{"formula": "YAgS2", "sg": "P3m1", "case": "temperature: 300", "xc": "Boltzmann equation in PET-OMAD (on a structure that the potential relaxed and DFT didn't)", "orientationally averaged κph at room temperature from the BTE with MLIP force constants [W m-1 K-1]": 1.20, "lattice thermal conductivity along the most conductive direction at room temperature from the Boltzmann transport equation with a machine-learned potential [W m-1 K-1]": 1.40, "Boltzmann-transport lattice thermal conductivity κl along the poorest-conducting direction at room temperature from a machine-learned force field [W m-1 K-1]": 0.90, "ratio of maximum to minimum directional lattice thermal conductivity at room temperature from the Boltzmann transport equation with a machine learning interatomic potential": 1.62, "Tr(κL)/3 of the isotope-pure crystal at room temperature from the phonon Boltzmann equation with an ML interatomic potential [W m-1 K-1]": 1.20, "mean frequency-normalised phonon linewidth at room temperature from MLIP-based Boltzmann transport [%]": 6.1}
{"formula": "KLiS", "sg": "P4/nmm", "case": "temperature: 300", "xc": "Boltzmann equation in PET-MAD (on a structure that the potential relaxed and DFT didn't)", "orientationally averaged κph at room temperature from the BTE with MLIP force constants [W m-1 K-1]": 3.10, "lattice thermal conductivity along the most conductive direction at room temperature from the Boltzmann transport equation with a machine-learned potential [W m-1 K-1]": 3.50, "Boltzmann-transport lattice thermal conductivity κl along the poorest-conducting direction at room temperature from a machine-learned force field [W m-1 K-1]": 2.20, "ratio of maximum to minimum directional lattice thermal conductivity at room temperature from the Boltzmann transport equation with a machine learning interatomic potential": 1.62, "Tr(κL)/3 of the isotope-pure crystal at room temperature from the phonon Boltzmann equation with an ML interatomic potential [W m-1 K-1]": 3.10, "mean frequency-normalised phonon linewidth at room temperature from MLIP-based Boltzmann transport [%]": 3.5}